Formula & Symmetry & Theory & Volumetric mass density [g/cc] & Average nearest-neighbour interatomic distance [angstrom] & Average bond length from Pt to its 12 closest atoms [angstrom] & Average bond length from Ni to its 12 closest atoms [angstrom] \\
\hline
Co₅NiPt₂ & No. 38 & DFT (r2SCAN) & 12.75 & 2.477 & 2.611 & 2.541 \\